{"formula": "AuIn2", "sg": "P21/m", "xc": "r²SCAN", "gold 5d occupation number per atom": 9.6, "Au 5d-band center vs. E_F (occupied states) [eV]": -5.14, "indium 5s occupation number per atom": 1.3, "In 5s-band center vs. E_F (occupied states) [eV]": -5.11, "indium 5p occupation number per atom": 1.9, "In 5p-band center vs. E_F (occupied states) [eV]": -3.88}
{"formula": "Li₄Ce₃Sn₄", "sg": "Immm", "xc": "r²SCAN", "magnetization M [μB per atom]": 0.0}